DFT results

| Crystal | Symmetry | Case | Method | Remark | Result |
|---|---|---|---|---|---|
| B4 ZnO | - | (In_Zn + V_Zn) complex, charge +1, spin 1, about Cs symmetry, nucleus: O with 4 Zn at 1.96 to 1.98 Å, 3.02 Å from the atom with the most spin, mean of 2 alike | PBEsol on HSE06 geometries | - | ¹⁷O Fermi contact term -0.40 MHz; A_dip(¹⁷O) (A∥ = A_iso + 2A_dip) -3.03 MHz; nuclear quadrupole coupling constant of ¹⁷O -0.54 MHz; N↑ − N↓ in the atom's Voronoi cell 0.042 electrons |
| low-density non-crystalline InGaZnO4 (mass density 5.53 g/cm³) | - | In atom (neighbours O at 2.10, 2.12, 2.14 and 2.23 Å; H at 1.81 Å; nearest metal Ga at 3.16 Å; 1.81 Å from the defect) at interstitial H (charge -1; as H on metal; nearest metals In at 1.8 Å, In at 2.1 Å, Zn at 2.9 Å, In at 3.4 Å and In at 3.5 Å) | r²SCAN | not checked against measurements; a learned potential made the glass; usually not the lowest form at this charge; without the cell's charged background, about 0.2 eV higher per unit of positive charge; with the core hole its sign may differ | initial-state In 1s core-level binding energy shift relative to the In average in the defect-free film 0.08 eV; initial-state chemical shift of the In 1s XPS binding energy from the same atom's defect-free value -0.31 eV |
| PF3 on the Si-terminated PtSi(011) surface (axes b < a < c) | - | - | rev-vdW-DF2 | this method missed its lab check | adsorption energy ΔE_ads (exothermic negative) -0.45 eV; formation energy referenced to gas-phase HF, PH3 and H2 -1.85 eV |
| a free-standing (010) film of 6 cation layers cut from polar orthorhombic (Pca21) Hf0.5Zr0.5O2 | - | polar axis c, Hf and Zr in alternate planes, with 1 HCl taken up on each face per 27 Å² cell | r2SCAN+rVV10 | not checked against measurements; sensitive to the arrangement of H | abs. face-to-face vacuum-level offset 0.00 eV; IP − IP_bare (each from the bulk valence band edge and averaged over both faces) 0.55 eV |
| clean Mo(110) | - | reaction ZnEt2 → C4H9Zn* + H* (by C-H scission; ZnEt2 = diethylzinc) at a full inhibitor layer of aniline (bound by aniline → C6H6N* + ½ H2; 2.6 per nm²), A = 1.54 nm², P = 10 Pa | transition-state theory on optB88-vdW//r2SCAN+rVV10 | not checked against measurements; its electronic state is in doubt; the inhibitors move aside, over an unknown barrier; with estimated vibrations | log10 of the first-order rate constant for reaction of the adsorbed species, in s⁻¹, at 250 °C -8.1 |
| α-cristobalite SiO2(101) surface with 4.9 single silanol groups per nm² | - | C atom (in CH3O3S; bonded to 3 H and S) of the adsorbed product of the step OH* + MeSO3H → O3SMe* + H2O, surface coverage 0.61 nm⁻² | PBEsol ΔSCF on r2SCAN+rVV10 geometries | not checked against measurements; the product may have lower forms | C 1s binding energy shift with respect to C bound to 3 H and one S in gaseous methanesulfonic acid -0.38 eV |
| extra Ca atom in organosilicate glass (SiCOH) whose bridges are one-quarter CH2 | - | E_F = E_g/2 above the VBM | PBEsol on r2SCAN geometries | not checked against measurements; the glass is a bond-switching model | most stable charge state 2 e |
| amorphous HfO2 with 6.7 OH per 100 Å² of surface | - | reaction [C4H9O3P]H* + Hf(MeCp)2Me(OMe) → [C4H9O3P]Hf(MeCp)2(OMe)* + CH4 (Hf(MeCp)2Me(OMe) = methoxo(methyl)bis(methylcyclopentadienyl)hafnium) at a full inhibitor layer of butylphosphonic acid (bound by BuPO3H2 + OH* → PC4H10O3* + H2O; 3.3 per nm²), less one molecule per cell,, A = 1.19 nm², P = 10 Pa | transition-state theory on rev-vdW-DF2//r2SCAN+rVV10 | not checked against measurements; an unconfirmed saddle; one patch of a glass that a learned potential made; with estimated vibrations | Arrhenius parameter E_a for the rate constant from the adsorbed state at 250 °C 1.13 eV; log10 of the first-order rate constant for reaction of the adsorbed species, in s⁻¹, at 250 °C 2.5; log10(k_rev/s⁻¹) at 250 °C -4.8; lg of the reactive collision probability at the surface at 250 °C -6.2 |
| gaseous WOCl4(C2H4)⁺ | - | doublet, rearranged, cation of: tetrachloro(ethylene)oxotungsten | ωB97X-D3(BJ) | - | lowest integrated spin density on a single Cl atom (Hirshfeld partitioning) 0.00; maximum Hirshfeld spin population ρ_s(Cl) 0.17 |
| the reactant complex of the gas-phase insertion GeH4 + GeH2 → GeH3GeH3 | - | singlet | PW6B95-D3(BJ)//ωB97X-D3(BJ) | not checked against measurements | ΔH(298 K) relative to separated reactants -40.3 kJ/mol |
| gas-phase dissociation GeH3(SiMe3) → GeH2(SiMe3) + H | - | - | r2SCAN-D4//ωB97X-D3(BJ) | not checked against measurements | bond dissociation energy D_0 3.33 eV |
| perovskite-structured SrTiO3 | - | (001) film clamped to the lattice of SrIrO3, space group Ima2, pseudocubic axes a ≤ b | GGA-PBEsol | the same calculation in PBEsol on the r2SCAN+rVV10 structure missed its lab check | a-axis high-frequency permittivity ε_∞ 5.94; high-frequency dielectric constant along b 5.94; electronic (ion-clamped) permittivity along c 6.20 |
| O-adsorbed fcc Cu(100), 1 O atom per simulation cell | - | 102 Å² surface supercell | r²SCAN | not checked against measurements | k∥-conserving fraction of electron reflection 0.64; probability of electron reflection into another band 0.00 |
| gaseous Mo(allyl)(CO)2 | - | name: (allyl)dicarbonylmolybdenum | B2GP-PLYP-D3(BJ)//ωB97X-D3(BJ) | not checked against measurements; a ground state's spin is unsure | first vertical ionization energy 7.40 eV; adiabatic IP 6.71 eV; EA_vert 1.71 eV; EA_adiab 2.05 eV |
| alpha-Al2O3 | - | point defect Hf_Al, charge 0, spin 1/2, about C3 symmetry, nucleus: Al with 6 O at 1.85 to 1.99 Å, 5.02 Å from the atom with the most spin, mean of 3 alike | PBEsol on HSE06 geometries | the isotropic part lacks core polarization | isotropic ²⁷Al HFCC 14.6 MHz; axial hyperfine coupling constant b of ²⁷Al with A∥ = a + 2b 0.36 MHz |
| orthorhombic ZrSi2 | Cmcm | point defect H_i, ground-state configuration, H adjacent to 2 Si and 2 Zr, H2 gas as the H reservoir | r²SCAN | not checked against measurements | E_sol (no ZPE) 0.98 eV; E_sol (with ZPE) 1.04 eV |
| diffusion of C along the fcc Rh Σ5 (310)[001] symmetric tilt GB | - | - | GGA-PBEsol | the same calculation in r2SCAN missed its lab check | segregation energy from the Rh lattice interior, most stable bulk site as reference (negative = stable segregation) -0.82 eV |
| clean Ru(0001) | - | reaction [C4H9N]H* + Ru(EtCp)2 → [C4H9N]Ru(EtCp)* + EtCpH (Ru(EtCp)2 = bis(ethylcyclopentadienyl)ruthenium) at a full inhibitor layer of butylamine (bound by BuNH2 → C4H10N* + ½ H2; 2.5 per nm²), 1.57 nm² surface unit cell | r2SCAN+rVV10 | an unconfirmed saddle | reacting H-C distance at the transition state 1.27 Å; reacting Ru-N distance at the transition state 2.07 Å; reacting N-H distance at the transition state 1.47 Å; transition-state Ru···C separation, minimum of 5 reacting pairs 2.15 Å; transition-state Ru···C separation, maximum of 5 reacting pairs 3.06 Å |
| solution-phase equilibrium C3H3N2⁻ + [Ru(H2O)6]²⁺ ⇌ [Ru(C3H4N2)(OH)(H2O)4]⁺ + H2O (solvent: water) | - | ligand, in any protonation state: imidazole | r2SCAN-D4/SMD//B3LYP-D4 with no outer waters | the same calculation in ωB97M-V/SMD missed its lab check; the method's mean absolute error on like measurements is 8.8 log units | log₁₀ K_bind (25 °C) 21.3 |
| gaseous tfac | - | name: the neutral radical of the trifluoroacetylacetonato ligand | ωB97X-D3(BJ) | - | length of the shortest C-H bond 1.094 Å; longest C–H bond length 1.100 Å; shortest C–C bond distance 1.450 Å; max. bond length d(C-C) 1.554 Å; length of the shortest C-O bond 1.219 Å; longest C–O bond length 1.224 Å |
| beta-Si3N4 | P63/m | Ti on Si's site next to interstitial H, charge 0, spin 1/2, about Cs symmetry, nucleus: Si with 4 N at 1.73 to 1.74 Å, 4.64 Å from the atom with the most spin | PBEsol on HSE06 geometries | the isotropic part lacks core polarization | isotropic hyperfine interaction with the ²⁹Si nucleus -12.4 MHz; anisotropic part b of the silicon-29 hyperfine interaction (where A∥ = a + 2b) -0.69 MHz |
| Ge(001)-(2×1)-H surface | - | reaction H(g) + H* → H2(g) (abstraction by a radical) at a surface Ge atom, surface cell area 2.56 nm² | r2SCAN+rVV10 | - | zero-point energy correction to the reaction energy from the separated reactants to the separated products 0.07 eV |
| amorphous Al2O3 on amorphous InGaZn4O7 | - | O atom (bonded to 1 Al at 1.78 Å, 1 Ga at 1.84 Å and 1 Zn at 2.03 Å; 3.4 Å from the defect's centre; 1.2 Å into the amorphous InGaZn4O7 from the interface) at an O vacancy with added NH (charge 0; at the interface) in a stack | r2SCAN ΔSCF on HSE06 geometries | atoms' shifts narrowly missed their lab check; one small model of the interface; includes a wider rearrangement of the stack; atoms move off their sites | O 1s core-level shift relative to the same atom in the defect-free structure -1.27 eV |
| the aqueous cleavage of the Si-H bond of Si(SiH3)(CH3)(OH)-H (a cluster model of silicon with carbon) by HF | - | 3 further explicit waters, etchant at 1 mol/L, associative path | r2SCAN-D4/SMD//B3LYP-D4 | this method missed its lab check | free energy of activation ΔG_act (25 °C, max. rise from reactants or any prior minimum) 63.0 kJ/mol; log10(k_Eyring/s⁻¹) per bond at 25 °C with 1 mol/L etchant 1.7 |
| indium zinc oxide (amorphous, 1 In per 1 Zn) | - | O atom (bonded to 2 In and 2 Zn at 1.98 to 2.16 Å), pristine, quenched model 2 | LAK on r2SCAN geometries | such values missed their lab check; a learned potential made the glass | nuclear quadrupole coupling constant C_Q of ¹⁷O 1.60 MHz |
| bare, unpassivated (100) TiN | - | O atom (bonded to C, and to Ti of the surface) of intact adsorbed acetic acid, surface coverage 0.86 nm⁻² | r2SCAN on r2SCAN+rVV10 geometries | - | O Bader charge (ground state) -1.25 e; net Bader charge of the core-ionized oxygen atom, core-hole charge included -0.77 e; number of electrons gained by the adsorbate on core-hole formation from Bader analysis, which overestimates the charge transfer 0.77 |
| amorphous In2O3 | - | In atom (with a share of the trapped electrons; neighbours O at 2.14, 2.14, 2.16 and 2.45 Å; nearest metal In at 2.88 Å; 3.1 Å from the defect) at interstitial H (charge -1; as a hydroxyl; nearest metals In at 2.4 Å, In at 2.5 Å, In at 2.6 Å, In at 2.8 Å and In at 3.1 Å) | LAK on r2SCAN geometries | such values missed their lab check, which had only other elements; a learned potential made the glass; the structure isn't a minimum in HSE06; metals trap two of the electrons, and in HSE06 such forms are almost never as stable as charge +1; includes a lasting rearrangement of the glass | QCC C_Q for In-115 226 MHz; electric field gradient asymmetry parameter 0.68 |
| gas-phase dissociative electron attachment e⁻ + Ta(NtBu)(NH2) → Ta(NtBu) + NH2⁻ | - | - | PBE0-D3(BJ)//ωB97X-D3(BJ) | not checked against measurements | E_th (thermochemical, 0 K) 3.56 eV |
| cubic RuAl | Pm-3m | freestanding 0.45 nm (100) film, 3 atomic layers thick, Al-terminated top and bottom, current in the [010] direction at 300 K | PBEsol on rescaled r2SCAN geometries | not checked against measurements | Sharvin conductance per width G_Sh/W at a Fermi-level offset of -0.2 eV 2.75 G₀/nm; Sharvin conductance per width G_Sh/W at a Fermi-level offset of -0.1 eV 3.16 G₀/nm; Sharvin conductance per width G_Sh/W at a Fermi-level offset of +0.1 eV 4.15 G₀/nm; Sharvin conductance per width G_Sh/W at a Fermi-level offset of +0.2 eV 5.02 G₀/nm |
| the gas-phase ligand exchange SiHCl3 + SiH3N(CH3)2 → SiCl3N(CH3)2 + SiH4 | - | - | PBE0-D3(BJ)//ωB97X-D3(BJ) | not checked against measurements | reaction enthalpy ΔH_r (298 K) -32.0 kJ/mol |
| elementary step CHNH* → CH* + NH* on CoAl(110) with mixed Al/Co termination | - | - | RPBE//rev-vdW-DF2 | not checked against measurements | ΔE_rxn (species adsorbed separately) -0.19 eV |
| insertion channel of the gas-phase SiCl2 + ZrF4 reaction leading to Zr(SiCl2F)F3 | - | - | ωB97M-V on a saddle from the learned potential OrbMol-v2 | not checked against measurements; DFT didn't confirm this saddle | saddle-point electronic energy relative to the reactant asymptote on the singlet PES (step 2 of 2) -36.0 kJ/mol |